First-principles data

Q: What does hybrid DFT (HSE06) give for La3GaTe2 (space group C2/m) (elements: Ga and Te)?
A: The lowest Ga–Te antisite pair formation energy is 0.21 eV.